SrBi2Fe2O7 (R32) was studied in PBE+U, where its calculated k-mesh bandgap (can be wider than the actual bandgap, values under 0.1 eV given as 0) equals 3.21 eV. Al<sub>2</sub>PAs (R3m) ([0001] axis strained by +3%, remaining dimensions unchanged) was studied in DFT-PBE, where its average nearest-neighbor distance equals 2.441 Å, its min. Al–1NN distance equals 2.430 Å and its maximum first-shell Al–neighbour separation r<sub>max</sub> equals 2.529 Å. NiRuGe<sub>2</sub> (P2<sub>1</sub>) (at a pressure of 4 GPa) was studied in MACE-MPA-0 (machine-learned potential), where its average volume per atom equals 13.3 Å³ per atom. Zn<sub>3</sub>HgSe<sub>4</sub> (Cm) was studied in DFT (LDA), where its calculated energy band gap equals 0.36 eV. Within PBE+D3(BJ), α-tin(II) oxide (P4/nmm) (+1% isotropic strain within the (001) plane) (remark: doubtful: the gap is so narrow that the bands may be crossed or inverted) is found to have a calculated smallest direct gap of 1.838 eV. As measured, unstrained SnO (P4/nmm) has a smallest direct gap of 2.27 eV. Within PET-OMAD-S (machine-learned potential), GaSc<sub>2</sub>N<sub>3</sub> (Immm) is found to have an average volume per atom of 10.6 Å³ per atom. Ti<sub>7</sub>HfSi<sub>7</sub>Ge (Pm) (+4.5% isotropic strain within the (001) plane) was studied in DFT (r2SCAN), where its maximum first-shell Ge–neighbour separation r<sub>max</sub> equals 2.854 Å and its out-of-plane strain ε<sub>⊥</sub> for the (001) orientation equals -2.342 %. Al<sub>7</sub>GaP<sub>8</sub> (R3m) (+1% isotropic strain within the (11-20) plane) was studied in PET-MAD-S 1.6+D3(BJ) (machine-learned potential), where its average volume per atom equals 20.5 Å³ per atom.